{"formula": "Ca2Sc2Sn2O", "sg": "I4/mmm", "xc": "r2SCAN", "elastic stiffness C11 [GPa]": 129, "elastic stiffness C12 [GPa]": 52.6, "elastic stiffness C13 [GPa]": 31.2, "elastic stiffness C33 [GPa]": 102, "elastic stiffness C44 [GPa]": 34.8, "elastic stiffness C66 [GPa]": 74.4}
{"formula": "C11H18O3S2", "sg": "P21", "xc": "r2SCAN + SOC", "hole-band spin splitting [meV]": 2, "conduction-electron spin splitting [meV]": 0.00}